Computed values

Formula  Symmetry  System  Method  Remark  Result
ZrGe3  Cmcm  (001) surface, 5.7 Å film  HISS  -  calculated VBM–CBM gap 0.0 eV
cubic AlCoMoTi  F-43m, no. 216  W_Mo, 1 in 8  OFR2  doubtful: it includes the strain energy of another functional's geometry  energy of substitution 0.2 eV
monoclinic Bi3ScO6  P21/c, no. 14  (010)-oriented surface, 9.2 Å film  DFT (LDA)  doubtful: it includes the strain energy of another functional's geometry  surface formation energy 0.6 J m⁻²
TaAt4  C2/m  -  PET-MAD-S 1.6+D3(BJ) (machine-learned potential)  -  B_0 13 GPa
rhombohedral Cr3Cu2AsS8  R-3m, no. 166  -  PBEsol+DMFT  -  highest long-lived on-site d-electron moment in the paramagnetic (PM) phase 2.995 Bohr magnetons; max. instantaneous d moment 3.249 Bohr magnetons
Rb2PBr5  -  (100)-oriented slab, about 12 Å thick (on the ordered crystal's own axes)  HSE12s  -  calculated VBM–CBM gap 3.1 eV
monoclinic Fe2Zr2Sc2Si3Ge  Cm, no. 8  -  HSE12s  -  calculated VBM–CBM gap 0.0 eV
tetragonal PtNiNb4  P4mm, no. 99  -  hybrid DFT (HSE06)  -  calculated VBM–CBM gap 0.0 eV
cubic InPd3  Pm-3m, no. 221  Be_Pd, 1 in 24  DFT (r2SCAN)  -  energy of substitution -0.2 eV
Ba2AuP  R3m  (11-20) surface, 6.8 Å film  DFT (LDA)  -  calculated E_g (direct) 0.723 eV
orthorhombic aluminum selenide (Al2Se3)  Imm2, no. 44  (110)-oriented surface, 18.1 Å film  PET-OMat-S (machine-learned potential)  -  surface formation energy 0.3 J m⁻²
La5CS4  -  (110)-oriented slab, about 13 Å thick ({210} on the underlying cubic axes)  vdW-DF2  -  E_vac − E_F 2.8 eV
Zr2Se3Te  Cm  sheet, 2 layers  HSE03  -  calculated E_g (direct) 0.378 eV
orthorhombic RhYMg  Pnma, no. 62  -  r2SCAN+SOC  -  formation energy -0.7 eV/atom
rhombohedral MnIn3Mg2S8  R-3m, no. 166  neutral v_Mg, 28-atom cell  DFT (r2SCAN)  -  density of electronic states g(E) within roughly 0.4 eV on either side of the Fermi level 0.239 states/eV per atom; spin polarization P close to the Fermi level 27.02 %; total spin magnetic moment of the cell 6 Bohr magnetons; maximum atom-resolved spin moment 3.379 Bohr magnetons
monoclinic La2NSeF  C2/m, no. 12  -  hybrid DFT (HSE06)  -  calculated E_g (direct) 3.268 eV